First-principles data

At the r2SCAN+rVV10 level, the band of the antisymmetric C-H stretch of CH3 bonded to N (the lower in wavenumber of 2 such; 6 modes per cell) at the reacting site after the step O-H* + HfCp(NMe2)3 → O-Hf(NMe2)3* + CpH on α-cristobalite SiO2(101) with 4.9 single silanols per nm² (1.6 nm² cell) (remark: the product may have lower forms) shows a mean length of the stretching bonds of 1.101 Å and a Cartesian force constant between the bond's two atoms (along the bond) of 27.5 eV/Å².